{"compound": "a-InGaO (In:Ga = 1:2)", "system": "O atom (bonded to 3 In and 1 Ga; 2.48 Å from the defect) at an O vacancy holding two H (charge 0; as two H on metals; the missing O was bonded to 2 Ga; nearest metals Ga at 1.7 Å, Ga at 1.9 Å, Ga at 2.6 Å, In at 3.4 Å and In at 3.5 Å)", "method": "DFT (r2SCAN)", "remark": "not checked against measurements; a learned potential made the glass; includes a lasting rearrangement of the glass; with the core hole its sign may differ", "initial-state O 1s binding-energy shift (relative to its element's mean in the defect-free film) [eV]": 0.49, "initial-state O 1s binding-energy shift (relative to the same atom without the defect) [eV]": -0.09}
{"compound": "NbP", "space_group": "I41md", "system": "free-standing 1.84 nm thick (100) film, 11 atomic layers, 300 K, current along [010]", "method": "PBEsol + non-self-consistent spin-orbit coupling on rescaled r2SCAN geometries", "remark": "not checked against measurements; functionals differ widely on its moments; very sensitive to the Fermi level", "ballistic conductance per width (Fermi level shifted by -0.2 eV) [G₀/nm]": 7.71, "ballistic conductance per width (Fermi level shifted by -0.1 eV) [G₀/nm]": 6.32, "ballistic conductance per width (Fermi level shifted by +0.1 eV) [G₀/nm]": 4.83, "ballistic conductance per width (Fermi level shifted by +0.2 eV) [G₀/nm]": 4.86}
{"compound": "amorphous Ga-Zn oxide (Ga:Zn = 1:2)", "system": "Zn atom (neighbours O at 1.89, 1.89, 2.13 and 2.14 Å; nearest metal Zn at 2.73 Å; 3.43 Å from the defect) at an O vacancy (charge +2; the missing O was bonded to 3 Zn; nearest metals Zn at 1.8 Å, Zn at 1.9 Å, Ga at 3.0 Å, Ga at 3.1 Å and Ga at 3.2 Å)", "method": "DFT (r2SCAN)", "remark": "not checked against measurements; a learned potential made the glass; includes a lasting rearrangement of the glass; without the cell's charged background, about 0.2 eV higher per unit of positive charge; with the core hole its sign may differ", "initial-state Zn 1s binding-energy shift (relative to its element's mean in the defect-free film) [eV]": 0.38, "initial-state Zn 1s binding-energy shift (relative to the same atom without the defect) [eV]": 1.18}
{"compound": "missing O atom near the interface of an Al2SiO5 film on GaN(0001)", "system": "1.1 Å into the amorphous Al2SiO5 from interface 2, the N face, (000-1), of GaN against Al2SiO5, total charge 0, reaction: among the atoms of the O vacancy + H2, a step that breaks Al-Si and H-H and forms Al-H, Al-H, Al-H, O-Si and Si-H", "method": "DFT (r2SCAN)", "remark": "one path at one site in one model; not checked against measurements", "reaction energy (final less initial state) [eV]": -0.20}
{"compound": "interstitial H near the interface of Al2O3 on As-terminated GaAs(001)", "system": "8.8 Å into the GaAs from interface 1, the upper As-terminated (001) face of GaAs against Al2O3, bonded to 1 As + 1 Ga at charge +1, bonded to 1 Ga at charge -1, Fermi level at the VBM of GaAs, against H2 molecules", "method": "hybrid DFT (HSE06)", "remark": "one site in one model; not checked against measurements", "formation energy (charge +1) [eV]": 0.78, "formation energy (charge 0) [eV]": 2.02, "formation energy (charge -1) [eV]": 2.36}
{"compound": "clean Ge(100)-p(2×2) with buckled dimers", "system": "C atom (bonded to 2 H and 2 C; one of 2 alike) of intact adsorbed BuSH, adsorbed at a surface density of 0.78 × 10¹⁴ per cm²", "method": "HSE06 ΔSCF on r2SCAN+rVV10 geometries", "remark": "not checked against measurements", "core-level C 1s binding-energy shift (relative to C bonded to 2 H and 2 C in gaseous BuSH, the lower in binding energy of 2 such) [eV]": -0.71}
{"compound": "amorphous Ga-Zn oxide (Ga:Zn = 2:1)", "system": "Ga atom (neighbours O at 1.78, 1.80 and 1.80 Å; nearest metal Zn at 2.99 Å; 2.55 Å from the defect) at an O vacancy (charge +2; the missing O was bonded to 3 Ga and 1 Zn; nearest metals Ga at 2.4 Å, Ga at 2.4 Å, Ga at 2.5 Å, Zn at 2.7 Å and Zn at 3.0 Å)", "method": "DFT (r2SCAN)", "remark": "such values missed their lab check; a learned potential made the glass; includes a lasting rearrangement of the glass", "quadrupole coupling C_Q of ⁷¹Ga [MHz]": 56.8, "field-gradient asymmetry η": 0.40}
{"compound": "TiN", "space_group": "Fm-3m", "system": "ordered alloy with C on 1 of 8 N sites, neutral Ti8N7C cell of symmetry Fm-3m, in tension along [100], other stresses relaxed", "method": "DFT (PBEsol)", "true tensile stress (at 1% tensile strain) [GPa]": 5.59, "true tensile stress (at 2.5% tensile strain) [GPa]": 12.8, "true tensile stress (at 5% tensile strain) [GPa]": 21.7, "true tensile stress (at 7.5% tensile strain) [GPa]": 28.0, "true tensile stress (at 10% tensile strain) [GPa]": 31.6, "true tensile stress (at 12.5% tensile strain) [GPa]": 33.0}